Simulation summary

PbFCl-type LaSF(001)/cubic BaO(100) junction by r2SCAN+rVV10 -> W_sep 0.534 J m⁻², minimum interfacial distance 3.26 Å, dipole-induced potential shift at the interface 1.41 eV
pyrite-type PtAs2(100)/rock-salt LiF(100) junction by r2SCAN+rVV10 -> W_sep 0.247 J m⁻², minimum interfacial distance 2.99 Å, dipole-induced potential shift at the interface 0.340 eV
tetragonal KN3(112)/cubic Ge(100) junction, lattice match 2 by r2SCAN+rVV10 -> W_sep 0.442 J m⁻², minimum interfacial distance 2.14 Å, dipole-induced potential shift at the interface -2.44 eV
hexagonal CdS(0001)A/rhombohedral Ca2PI(0001) junction by r2SCAN+rVV10 -> W_sep 0.751 J m⁻², minimum interfacial distance 2.82 Å, dipole-induced potential shift at the interface -0.624 eV
P4/mmm NbRu(111) on Pbcn MgNb2O6(100) by r2SCAN+rVV10 (remark: this method failed a lab check: work of separation) -> W_sep 1.83 J m⁻²
R-3m Sb2Te3(0001) on I41/amd CaCrO4(100) by r2SCAN+rVV10 -> W_sep 0.305 J m⁻², minimum interfacial distance 3.08 Å, dipole-induced potential shift at the interface -0.576 eV
trigonal Li2ZrF6(10-11)/hexagonal BN(0001) junction by r2SCAN+rVV10 -> W_sep 0.169 J m⁻², minimum interfacial distance 2.69 Å, dipole-induced potential shift at the interface 0.0467 eV
CsCl-type NdZn(110)/hexagonal WC(10-10) junction by r2SCAN+rVV10 -> W_sep 3.46 J m⁻², minimum interfacial distance 2.04 Å, contact potential difference Φ(NdZn) − Φ(WC) -2.16 eV
cubic ZnSe(110)/2H-AgAlO2(10-10) junction by r2SCAN+rVV10 -> W_sep 0.626 J m⁻², minimum interfacial distance 2.04 Å, dipole-induced potential shift at the interface 0.502 eV
2L-TiSiTe by r2SCAN+rVV10 (remark: this method failed a lab check: work of separation) -> work of separation W_sep 0.464 J m⁻²
rhombohedral CuRhO2(01-12)/hexagonal LiO(10-12) junction by r2SCAN+rVV10 -> W_sep 2.08 J m⁻², minimum interfacial distance 1.89 Å, dipole-induced potential shift at the interface 0.132 eV
D8m V5Si3(110)/tetragonal TiAl3(101) junction, lattice match 2 by r2SCAN+rVV10 -> W_sep 3.71 J m⁻², minimum interfacial distance 2.37 Å, contact potential difference Φ(V5Si3) − Φ(TiAl3) 0.271 eV
Pm-3m Ni3Si(111) on P63/mmc MoSe2(0001), fit 2 by r2SCAN+rVV10 (remark: this method failed a lab check: work of separation) -> W_sep 1.06 J m⁻²
I4/m Ti5Se4(100) on F-43m GaAs(110) by r2SCAN+rVV10 (remark: this method failed a lab check: work of separation) -> W_sep 0.454 J m⁻²
tetragonal Sn(100)/hexagonal Pd2Si(0001) junction by r2SCAN+rVV10 -> W_sep 1.98 J m⁻², minimum interfacial distance 2.72 Å, contact potential difference Φ(Sn) − Φ(Pd2Si) -0.553 eV
tetragonal Ta2B(101)/tetragonal NbAs(103) junction by r2SCAN+rVV10 -> W_sep 3.35 J m⁻², minimum interfacial distance 2.23 Å, contact potential difference Φ(Ta2B) − Φ(NbAs) -1.27 eV
Ga(010) on BaO-ended BaTiO3(001) (cubic perovskite structure) by r2SCAN+rVV10 (remark: this method failed a lab check: a work of adhesion's change between two substrates) -> W_sep 0.710 J m⁻², work of adhesion (capped at twice the metal surface energy) 0.712 J m⁻², angle of contact 117 deg
Ta(110) coating on LaOBr(001) by r2SCAN+rVV10 (remark: this method failed a lab check: a work of adhesion's change between two substrates) -> W_sep 0.520 J m⁻², work of adhesion (capped at twice the metal surface energy) 0.521 J m⁻², angle of contact 145 deg
I4/mcm CuAl2(110) on P-3m1 BaMg2Sb2(0001) by r2SCAN+rVV10 (remark: this method failed a lab check: work of separation) -> W_sep 1.46 J m⁻²
hexagonal ZnS(10-10) [4H polytype]/orthorhombic Ba3P4(110) junction by r2SCAN+rVV10 -> W_sep 0.777 J m⁻², minimum interfacial distance 2.30 Å, dipole-induced potential shift at the interface 1.90 eV
hexagonal Sr(10-10)/hexagonal Ti3Se4(11-20) junction by r2SCAN+rVV10 -> W_sep 1.29 J m⁻², minimum interfacial distance 3.01 Å, contact potential difference Φ(Sr) − Φ(Ti3Se4) -1.82 eV
Im-3m Ta(110) on Pm-3m LaMg(110) by r2SCAN+rVV10 -> W_sep 2.69 J m⁻², minimum interfacial distance 2.90 Å, contact potential difference Φ(Ta) − Φ(LaMg) 1.64 eV
hexagonal WC(10-10)/tetragonal MnAl(101) junction by r2SCAN+rVV10 -> W_sep 4.36 J m⁻², minimum interfacial distance 1.89 Å, contact potential difference Φ(WC) − Φ(MnAl) 0.709 eV
defect chalcopyrite ZnIn2Se4(100)/orthorhombic Pb2OClF(010) junction by r2SCAN+rVV10 -> W_sep 0.861 J m⁻², minimum interfacial distance 2.33 Å, dipole-induced potential shift at the interface 0.730 eV